Simulation summary

Q: What does r2SCAN give for Hf4InRh [P4/mmm, no. 123]?
A: The electrons per atom (filled shells, Hf 5d) is 3.0, the band centre from the Fermi level (filled shells, Hf 5d) is -1.96 eV, the electrons per atom (filled shells, Rh 4d) is 8.3, the band centre from the Fermi level (filled shells, Rh 4d) is -3.18 eV, the electrons per atom (filled shells, In 5s) is 1.1 and the band centre from the Fermi level (filled shells, In 5s) is -6.34 eV.

Task: estimate the r2SCAN+rVV10 result for MgIn2Se4 [Fd-3m].
Answer: electrons per atom (filled shells, In 5s) 1.0, band centre from the valence band top (filled shells, In 5s) -5.57 eV, electrons per atom (filled shells, In 5p) 1.6, electrons per atom (filled shells, Se 4p) 4.8 and band centre from the valence band top (filled shells, Se 4p) -1.89 eV

Task: estimate the r2SCAN+rVV10 result for Rb2PbI2Br2 [I4/mmm].
Answer: electrons per atom (filled shells, Rb 4p) 6.0, band centre from the valence band top (filled shells, Rb 4p) -10.71 eV, electrons per atom (filled shells, Pb 6s) 2.0, band centre from the valence band top (filled shells, Pb 6s) -6.92 eV, electrons per atom (filled shells, Pb 6p) 1.5 and electrons per atom (filled shells, I 5p) 5.6

Q: What does r2SCAN give for Al3La10Ru [P6_3/mmc, no. 194]?
A: The electrons per atom (filled shells, Al 3p) is 2.0 and the band centre from the Fermi level (filled shells, Al 3p) is -1.43 eV.

Task: estimate the r2SCAN result for BaInSn3 [Cmcm, no. 63].
Answer: electrons per atom (filled shells, Ba 5p) 6.0, band centre from the Fermi level (filled shells, Ba 5p) -14.56 eV, electrons per atom (filled shells, In 5s) 1.2, band centre from the Fermi level (filled shells, In 5s) -6.12 eV, electrons per atom (filled shells, In 5p) 2.2 and band centre from the Fermi level (filled shells, In 5p) -3.54 eV

Q: What does r2SCAN give for IrNbNiRu [Pmmm, no. 47]?
A: The electrons per atom (filled shells, Nb 4d) is 4.2, the band centre from the Fermi level (filled shells, Nb 4d) is -3.48 eV, the electrons per atom (filled shells, Ni 3d) is 8.7, the band centre from the Fermi level (filled shells, Ni 3d) is -2.24 eV, the electrons per atom (filled shells, Ru 4d) is 7.3 and the band centre from the Fermi level (filled shells, Ru 4d) is -2.88 eV.

Q: What does r2SCAN+rVV10 give for Br6CsRb2Sb [P2_1/c, no. 14]?
A: The electrons per atom (filled shells, Sb 5p) is 2.1, the electrons per atom (filled shells, Br 4p) is 5.6 and the band centre from the valence band top (filled shells, Br 4p) is -1.64 eV.

Q: What does r2SCAN+U give for BaF7NiZn [P2_1/c, no. 14]?
A: The electrons per atom (filled shells, Ba 5p) is 6.0, the band centre from the valence band top (filled shells, Ba 5p) is -9.33 eV, the electrons per atom (filled shells, Zn 3d) is 9.9, the band centre from the valence band top (filled shells, Zn 3d) is -3.01 eV, the electrons per atom (filled shells, Ni 3d) is 7.9 and the band centre from the valence band top (filled shells, Ni 3d) is -3.30 eV.

Task: estimate the r2SCAN result for half-Heusler NiSbTb.
Answer: electrons per atom (filled shells, Tb 5d) 2.4, band centre from the valence band top (filled shells, Tb 5d) -2.54 eV, electrons per atom (filled shells, Ni 3d) 8.9, band centre from the valence band top (filled shells, Ni 3d) -1.71 eV, electrons per atom (filled shells, Sb 5s) 1.5 and band centre from the valence band top (filled shells, Sb 5s) -9.83 eV

Q: What does r2SCAN give for Ir4MoRh [Cmmm, no. 65]?
A: The electrons per atom (filled shells, Mo 4d) is 5.1, the band centre from the Fermi level (filled shells, Mo 4d) is -3.71 eV, the electrons per atom (filled shells, Rh 4d) is 8.1, the band centre from the Fermi level (filled shells, Rh 4d) is -3.62 eV, the electrons per atom (filled shells, Ir 5d) is 7.8 and the band centre from the Fermi level (filled shells, Ir 5d) is -3.71 eV.

Q: What does r2SCAN give for KCuCrSe3 [P21/m]?
A: The electrons per atom (filled shells, Se 4p) is 4.8 and the band centre from the Fermi level (filled shells, Se 4p) is -2.68 eV.

Q: What does r2SCAN give for YZr8 [I4/mmm]?
A: The electrons per atom (filled shells, Y 4d) is 2.3, the band centre from the Fermi level (filled shells, Y 4d) is -1.37 eV, the electrons per atom (filled shells, Zr 4d) is 3.1 and the band centre from the Fermi level (filled shells, Zr 4d) is -1.37 eV.